First-principles data

Task: estimate the PET-OMAD-S (machine-learned potential) result for ordered InP0.8As0.2 in Cm, no. 8.
Answer: formation energy -0.20 eV per atom

Q: What does PET-MAD-S 1.6 (machine-learned potential) give for ordered Hf0.25Zr0.75Si0.5Ge0.5 in Pm, no. 6?
A: The VRH shear modulus G is 77.18 GPa, the E_VRH is 192.1 GPa, the isotropic Poisson ratio (VRH) is 0.244, the longitudinal acoustic velocity (polycrystalline average) is 5.508 km s⁻¹, the isotropic aggregate V_S is 3.204 km s⁻¹ and the θ_D^el is 403.5 K.